At the HISS level, the vacancy-Ga pair (V_O–Ga_Zn) in wurtzite ZnO (space group P6₃mc) (M_tot = 1 μ_B at q = +2, M_tot = 0 μ_B at q = +1) (remark: one charge is never the lowest (negative U); the pair isn't bound at some charges; such values missed their lab check) shows a PL FWHM (0 K, electron capture, initial charge +2) of 0.38 eV.

According to DD-r2SCAN, the Hf-Cl pair (Hf_Al–Cl_O) in alpha-Al₂O₃ (space group R3̄c) (minimum-energy configuration at every charge state) (remark: the supercell may bias an open shell's anisotropy; not checked against measurements) has a lowest eigenvalue of the elastic dipole tensor in charge state +1, with the Fermi level at the VBM (positive for lattice expansion) of 29.4 eV, a middle eigenvalue of the elastic dipole tensor, charge state +1, EF at the valence band maximum (positive for lattice expansion) of 38.9 eV and a P1 in the +1 charge state for EF = Ev (elastic dipole principal values ordered P1 ≥ P2 ≥ P3, positive for dilatation of the crystal) of 44.9 eV.

According to r2SCAN meta-GGA, an O atom (bonded to 4 In; 2.78 Å from the defect) at an O vacancy (charge +2; the missing O was bonded to 4 In; nearest metals In at 2.1 Å, In at 2.3 Å, In at 2.6 Å, In at 2.7 Å and In at 3.3 Å) in amorphous In₂O₃ (remark: such values missed their lab check; a learned potential made the glass) has a ¹⁷O C_Q of 3.05 MHz and a quadrupole asymmetry parameter η of 0.28.

At the r2SCAN+rVV10 level, polar orthorhombic (Pca21) Hf0.5Zr0.5O2 with Sc on 9.38% of the cation sites and V on 9.38% of the cation sites (stress-free, one quasi-random Hf13Zr13Sc3V3O64 cell, uniform polarization reversal with oxygen crossing the cation planes, through Pbcm) (remark: this method missed its lab check; real films switch at far lower fields) shows an Ec,int from the path's maximum slope, forward direction of 13.3 MV/cm and an intrinsic Ec from the steepest slope of the path (backward) of 9.9 MV/cm.